First-principles data

| compound | space group | case | theory | remark | result |
|---|---|---|---|---|---|
| monoclinic HfO2 | #14 | Ir-for-Hf substitution, charge +2, spin 3/2, about C1 symmetry, nucleus: O with 1 Ir at 1.86 Å and 2 Hf at 2.17 to 2.23 Å, 1.86 Å from the atom with the most spin | r2SCAN on HSE06 geometries | the ground state is unsure; in a test radical the isotropic part was over 25% off the all-electron value | Fermi contact hyperfine coupling a_iso of ¹⁷O -13.1 MHz; ¹⁷O anisotropic hfi parameter (A∥ − a)/2 8.16 MHz |
| α-quartz SiO2 | - | complex formed by a missing Si atom and a P-for-Si substitution, net spin 1 μB at charge -2 and 0 μB at charge -3, in a metastable form at charge -3 | r2SCAN meta-GGA | one charge is never the lowest (negative U); an unsure charge correction; one vibration describes it poorly; such values missed their lab check | HR factor, q = -2, starting at the q = -3 geometry 44; effective harmonic phonon energy of the q = -2 potential energy curve in the -2/-3 configuration coordinate diagram 20 meV; HR factor, q = -3, starting at the q = -2 geometry 72; effective harmonic phonon energy of the q = -3 potential energy curve in the -2/-3 configuration coordinate diagram 21 meV; 0 K emission peak width (FWHM) for capture of a VBM hole by the -3 charge state 0.51 eV |